Hf3Si3N8 (space group P-6, hexagonal) by PBEsol -> ρ 6.431 g/cm^3, average nearest-neighbor distance ⟨d_NN⟩ 1.832 Å, cell length a 8.323 Å, length of lattice vector c 3.150 Å, mean distance d_avg of the 4 nearest atoms from the Hf site 2.021 Å
ilmenite silver metaantimonate (space group R-3, rhombohedral) by PBE (remark: doubtful: the cell is unstable against strain in DFT) -> c11 176.2 GPa, c12 90.60 GPa, c13 50.22 GPa, c33 91.29 GPa, c44 -8.88 GPa